Computed values

MoSi (P4/nmm), (001) face | DFT (PBEsol) | vacuum work function 4.28 eV
Mg3Nd5Ca (P63/mcm), (10-10) face | DFT (r2SCAN) | vacuum work function 3.25 eV
RhRu6Ta5 (Immm), (100) face | DFT (r2SCAN) | vacuum work function 4.66 eV
Au2InAl (P21/m), (100) surface | DFT (r2SCAN) | vacuum work function 4.32 eV